Simulation summary

When LaAg2Zn3 (Cmcm, orthorhombic) is calculated with r²SCAN, the hyperbolic window width is 0.00 eV and the mean interband ε″ (800–2500 nm) is 42.
We ran r²SCAN on Ti3ZnC (Pm-3m) and found that its average Bader volume per Ti atom is 11.2 Å³, its average Bader volume per Zn atom is 23.8 Å³ and its average Bader volume per C atom is 13.9 Å³.
We ran r2SCAN+rVV10 on Y2TeSe (P63/mmc, hexagonal) (remark: metallic, and in good metals electrons carry most of the heat) and found that its B/G is 1.89, its vl is 4.66 km s⁻¹, its vt is 2.60 km s⁻¹, its vm is 2.89 km s⁻¹, its Debye temperature (ΘD) is 290 K and its theoretical minimum κL is 0.62 W/(m·K).
We ran r²SCAN on Ba5Er8Zn4O21 (I4/m, tetragonal) and found that its conduction-band effective mass is 2.20 m0.